IGZO (space group No. 10), Co-on-Ga substitution, Ga and Zn ordered in rows, charge 0, spin 2, about Cs symmetry, nucleus: Co with 5 O at 1.87 to 2.16 Å, part of the defect and with the most spin / PBEsol on HSE06 geometries (remark: not checked against measurements) / e²Qq/h (⁵⁹Co): 149 MHz
β-gallium(III) oxide (space group No. 12), Co-on-Ga substitution, charge +1, spin 1/2, on the Ga site with 6 O at a mean 2.00 Å, about Cs symmetry, nucleus: Co with 6 O at 1.84 to 1.95 Å, part of the defect and with the most spin / PBEsol on HSE06 geometries (remark: not checked against measurements) / e²Qq/h (⁵⁹Co): -97.7 MHz